Formula	System	Theory	Remark	Result
surface of dried amorphous SiO2, with exposed Si atoms under strain and 1.4 free OH per square nanometre	O atom (in C2H3O2; bonded to C) of reacted acetic acid (split into C2H3O2 (on Si) and H (on O)), surface concentration Γ = 0.69 nm⁻²	r²SCAN on r²SCAN+rVV10 geometries	one small patch, and a learned potential made the glass; the surface is metastable, as it has a lower form; other products may be lower	ground-state Bader charge of O -1.20 e; O Bader charge (core-hole state, incl. hole charge) -0.67 e; core-hole-induced increase in the adsorbate's Bader electron count (overestimates CT) 0.09
anatase (titania)	(F_O + Y_Ti) complex, charge state 0	r²SCAN	-	average partial charge from Bader analysis of 2 oxygen atoms 3.8 Å away from the defect center -1.17 e; Bader partial charge q on one oxygen atom lying 4.0 Å from the defect center -1.14 e; Bader partial charge q on one titanium atom lying 4.1 Å from the defect center 2.32 e; average partial charge from Bader analysis of 2 oxygen atoms 5.0 Å away from the defect center -1.16 e